First-principles data

Q: What does GGA-PBEsol give for a neutral arsenic-site vacancy (site 8 of 8) in ordered Ga₀.₈₇₅Al₀.₁₂₅As in #8 (48-atom supercell, referenced to the pure elements)?
A: The formation energy is 3.14 eV.

Q: What does HSE give for neutral iridium on the yttrium site in Y₂Ir₃Zn in #166 (24-atom supercell, referenced to the pure elements) (remark: doubtful: it includes the strain energy of another functional's geometry)?
A: The formation energy is 2.78 eV.